Simulation summary

[r²SCAN] underdense amorphous InGaZnO4 of density 5.53 g/cm³, Ga atom (bonded to 4 O; 3.18 Å from the defect) at interstitial H (charge -1; as H on metal; nearest metals Zn at 1.6 Å, Zn at 2.0 Å, Zn at 2.6 Å, Ga at 3.1 Å and Ga at 3.2 Å) (remark: such values missed their lab check; a learned potential made the glass; usually not the lowest form at this charge): ⁷¹Ga QCC (C_Q) = 18.5 MHz, electric field gradient asymmetry parameter = 0.26